- Ca3Rh4Sn13 (space group Pm-3n), Al substituting for Sn (12-fold site), 1 in 26: DFT-PBEsol (remark: doubtful: it includes the strain energy of another functional's geometry) energy of substitution 0.36 eV
- BeGaTa3 (space group C2/m), Sn substitutional on Ga, 1 in 6: DFT-PBEsol (remark: doubtful) energy of substitution 1.22 eV
- Al5Ni2 (space group P63/mmc), Pt substitutional on Ni (9-fold site), 1 in 8: DFT-PBEsol energy of substitution -0.65 eV
- Rh2Si2Th (space group I4/mmm), Al substitutional on Si, 1 in 10: DFT (r2SCAN) energy of substitution 0.42 eV